Calculations on orthorhombic GeNCl (Pca2₁, orthorhombic) with HSE06 yield a calculated bandgap energy of 4.85 eV. With PBE, we obtain for Fe4O4(P2O7) (C2) an average volume per atom of 17.3 Å³/atom. Calculations on wolframite-type magnesium tungstate (spin-restricted) with r2SCAN yield a heat of formation of -2.65 eV/atom. When MgWO4 (monoclinic, P2/c) is measured, the formation enthalpy is -1535 kJ/mol (298 K). Calculations on AgAuF4 (P4/mcc) with HSE06 yield a calculated smallest valence-to-conduction band separation at the same k-point of 2.63 eV. Calculations on triclinic lithium cadmium borate (LiCdBO₃) (P1̄, triclinic) with PBE yield a net magnetization of 0.00 μ_B/atom. Calculations on tetragonal MnHf₃N₃ (P4/mmm, tetragonal) (compare: mixture) with RPBE yield a volume calculated with the RPBE functional of 12.14 Å³/atom, a formation energy computed using the RPBE functional of -1.280 eV/atom and a maximum local magnetic moment (RPBE) of 0.63 Bohr magnetons. Calculations on orthorhombic BaCaCdSb₂ (Cmc2₁, orthorhombic) with PBE yield a calculated smallest valence-to-conduction band separation at the same k-point of 0.57 eV. With r2SCAN+U, we obtain for rhombohedral KSrCrF₆ (R3, rhombohedral) a calculated density of 3.15 g/cm3. Calculations on Fe3Ir3Ga2 (P4/mmm) with r2SCAN yield a net magnetization of 1.20 μ_B/atom. Calculations on Al4SiP2S (I-42m) with HSE06+D3 yield a calculated smallest valence-to-conduction band separation at the same k-point of 2.15 eV, a calculated density of 2.34 g/cm3 and an energy relative to competing phases of 74 meV/atom. With r2SCAN, we obtain for vacancy-ordered double perovskite rubidium hexabromotellurate (Fm3̄m, cubic) a calculated density of 4.02 g/cm3, an energy relative to competing phases of -72 meV/atom and an E_coh of 2.49 eV/atom. With r2SCAN+rVV10, we obtain for tetragonal YTiGe (P4/nmm, tetragonal) a calculated density of 5.55 g/cm3, an energy relative to competing phases of -49 meV/atom, an E_coh of 5.27 eV/atom and a DOS(EF) of 0.37 per eV per atom.